Simulation summary

Sn$_{2}$SO$_{3}$ (No. 166)
functional: r2SCAN meta-GGA
remark: doubtful
hole mass (harmonic mean over directions): 5.819 m_e

GaIn$_{3}$Se$_{2}$S$_{2}$ (No. 156)
functional: PBE+D3(BJ)
hole mass (harmonic mean over directions): 0.290 m_e

Mo4SSeTe6 (Pm, #6), -1.5% uniaxial strain along [010]
functional: r2SCAN meta-GGA
hole mass (harmonic mean over directions): 2.320 m_e

Y2ScAlO6 (P-6m2)
functional: r2SCAN meta-GGA
hole mass (harmonic mean over directions): 1.488 m_e
shear modulus (Hill average): 79.20 GPa
Young's modulus (Hill average): 206.3 GPa
elastic constant C11: 261.4 GPa
elastic constant C12: 132.9 GPa

AlB3N4 (Pm)
functional: GFN1-xTB (tight binding)
remark: doubtful
hole mass (harmonic mean over directions): 1.308 m_e

Sn$_{2}$LaKO$_{6}$ (No. 121), -0.75% (001) biaxial strain
functional: PBEsol+D3
hole mass (harmonic mean over directions): 1.317 m_e
energy relative to the unstrained cell: 1.233 meV/atom
mean in-plane stress, positive in tension: -1.992 GPa

Pb3ZrTi2O9 (P4mm), +2.25% biaxial strain in the (001) plane, other dimensions held
functional: DFT (PBE)
hole mass (harmonic mean over directions): 0.701 m_e

Al$_{2}$SeS, 2D sheet, under an in-plane biaxial strain of +2%
functional: optB88-vdW
hole mass (harmonic mean over directions): 2.658 m_e
energy relative to the unstrained cell: 7.122 meV/atom
mean in-plane stress, positive in tension: 1.804 N/m

Ag3NbS4 (P-43m)
functional: DFT-LDA
hole mass (harmonic mean over directions): 0.654 m_e
shear modulus (Hill average): 16.02 GPa
Young's modulus (Hill average): 41.69 GPa
elastic constant C11: 76.58 GPa
elastic constant C12: 14.09 GPa

SnK$_{4}$O$_{4}$ (No. 2), -1% (001) biaxial strain
functional: DFT (PBEsol)
remark: doubtful
hole mass (harmonic mean over directions): 4.149 m_e

alpha-TiNBr (Pmmn), +1.5% biaxial strain in the (001) plane
functional: DFT-LDA
hole mass (harmonic mean over directions): 0.200 m_e
energy relative to the unstrained cell: 5.821 meV/atom
mean in-plane stress, positive in tension: 3.609 GPa

alpha-Ga$_{2}$O$_{3}$ (No. 167), uniaxial strain ∥ [1-100]: -1.5%
functional: DFT-LDA
remark: doubtful
hole mass (harmonic mean over directions): 1.287 m_e